crystal & space group & system & functional & remark & result \\
\hline
diamond cubic silicon & - & C(i) center, total magnetization (μB): 1 for q = +1, 0 for q = 0 & HISS & such values missed their lab check & emission linewidth at 0 K for electron capture by the +1 charge state 0.17 eV; PL FWHM (0 K, hole capture, initial charge 0) 0.16 eV \\
step in which adsorbed Mo(CH3)Cl4 and adsorbed H react to give adsorbed MoCl4 and adsorbed CH4 on Mo(111) & - & - & harmonic transition-state theory on optB88-vdW//rev-vdW-DF2 & the same calculation in rev-vdW-DF2 missed its lab check on barriers; the path may rise further; only an estimate, as no saddle converged; further bonds break past the saddle & log10 of the reverse rate constant in s⁻¹ at 300 °C, per site at unit coverages 11.8 \\
Sn interstitial in a-In2O3 & - & net charge +4, mean of the cells & DFT-r2SCAN & not checked against measurements; a learned potential made the glass; a lower path may be missing & activation barrier for moving 10 Å from the ground-state site 3.56 eV \\
reactant complex of the gas-phase insertion MoH2(EtCp)2 + SiH2 → MoH(EtCp)2(SiH3) & - & spin-zero state & PBE0-D3(BJ)//ωB97X-D3(BJ) & not checked against measurements & enthalpy relative to the separated reactants at 298 K -131.5 kJ/mol \\
formation of surface-bound Co(Me-amd) and CH3NC(CH3)NCH2 species from adsorbed Co(CH3NC(CH3)NCH2)(Me-amd) on the Co/Si-terminated CoSi2(110) facet & - & Me-amd: N,N'-dimethylacetamidinate & harmonic transition-state theory on rev-vdW-DF2 & this method missed its lab check on barriers & log10 of the forward rate constant in s⁻¹ at 200 °C 9.5; log10 of the forward rate constant in s⁻¹ at 300 °C 10.5; log10 of the forward rate constant in s⁻¹ at 400 °C 11.2; log10 of the reverse rate constant in s⁻¹ at 300 °C, per site at unit coverages -11.0 \\
hexagonal lanthanum(III) oxide & P-3m1, trigonal & Sn(La) center, total magnetization (μB): 1 for q = -2, 0 for q = -3 & DFT-r2SCAN & one charge is never the lowest (negative U); the same atoms are lower as another defect; the host also self-traps holes; such energies were too low in their lab check & vertical PL energy, valence band hole captured by the defect at q = -3 2.71 eV \\
Ta substituting for Al at the Σ3 (112)[1-10] symmetric tilt grain boundary in CsCl-type RhAl & - & one solute atom per 0.87 nm² & DFT-r2SCAN & not checked against measurements & change in ideal work of separation per segregant atom, Rice-Wang thermodynamic model, segregant at its most favourable site on either fracture surface (negative if embrittling) -0.31 eV; ΔW_sep per unit area with the solute on its preferred fracture surface, at the most stable site -0.06 J/m^2; surface binding energy of the solute with respect to a substitutional site in bulk RhAl, most stable site on either fracture surface, negative for binding -1.00 eV \\
monoclinic ZrO2 & P21/c & interstitial C, net spin 1 μB at charge -3 and 0 μB at charge -4, in a metastable form at charge -4 & HISS & one charge is never the lowest (negative U); the same atoms are lower as another defect; this method missed its lab check & ε(3-/4-) − Ev 5.00 eV; Ec − ε(3-/4-) 1.13 eV \\